The reaction MoO2Cl2 → MoO2Cl* + Cl* at a full inhibitor layer of (dimethylamino)trimethylsilane (bound by SiMe3(NMe2) → SiC4H12N* + CH3*; 0.9 per nm²) on Al2O3 (amorphous, bare surface) (1.11 nm² cell) was studied in r2SCAN+rVV10 (remark: one patch of a glass that a learned potential made), where its Bader charge on the reacting O atom in the transition state equals -1.48 e, its Bader charge on the reacting Al atom in the transition state equals 2.57 e, its Bader charge on the reacting Mo atom in the transition state equals 2.68 e and its Bader charge on the reacting Cl atom in the transition state equals -0.81 e.
Within r2SCAN+rVV10, the etch step (*CH2)2(*O)SiF + HF(g) → (*CH2)2SiF2 + *OH (HF breaking the Si-O back bond; CH2 in place of two of the site's O neighbours) on hydroxylated α-cristobalite SiO2(101) (4.9 OH/nm², single silanols) (1.63 nm² cell) (remark: charges from the smooth valence density) is found to have a Bader charge on the reacting O in the TS of -1.57 e, a Bader charge on the reacting Si in the TS of 3.03 e, a Bader charge on the reacting F in the TS of -0.81 e and a Bader charge on the reacting H in the TS of 0.70 e.